Simulation summary

gas-phase dissociation RhCp(CO) → RhCp + CO
functional: PBE0-D3(BJ)//ωB97X-D3(BJ)
remark: not checked against measurements; a ground state's spin is unsure
bond dissociation energy at 0 K: 2.02 eV

gas-phase dissociation ZnMe2(SMe2) → ZnMe2 + Me2S
functional: PBE0-D3(BJ)//ωB97X-D3(BJ)
remark: not checked against measurements
bond dissociation energy at 0 K: 0.25 eV

dissociation of WOBr into WO and Br in the gas phase
functional: PBE0-D3(BJ)//ωB97X-D3(BJ)
remark: not checked against measurements; a ground state's spin is unsure
bond dissociation energy at 0 K: 4.10 eV

the gas-phase dissociation Co(OMe) → Co + OCH3
functional: ωB97M-V//ωB97X-D3(BJ)
remark: not checked against measurements; a ground state's spin is unsure; spin-contaminated
bond dissociation energy at 0 K: 3.09 eV

gas-phase fragmentation of Pd(OH) into atomic palladium and OH
functional: ωB97M-V//ωB97X-D3(BJ)
remark: not checked against measurements
bond dissociation energy at 0 K: 2.18 eV

dissociation of TiCl3(OH) into TiCl2(OH) and Cl in the gas phase
functional: CCSD(T)//ωB97X-D3(BJ)
remark: not checked against measurements; some of this molecule's thresholds have a large triples correction
bond dissociation energy at 0 K: 3.99 eV

gas-phase dissociation InH(OEt) → In(OEt) + H
functional: PBE0-D3(BJ)//ωB97X-D3(BJ)
remark: not checked against measurements
bond dissociation energy at 0 K: 0.88 eV

gas-phase dissociation Ru(PhEt)(C4H6) → Ru(C4H6) + PhEt, PhEt: ethylbenzene, ligand: butadiene
functional: r2SCAN-D4//ωB97X-D3(BJ)
remark: not checked against measurements
bond dissociation energy at 0 K: 3.18 eV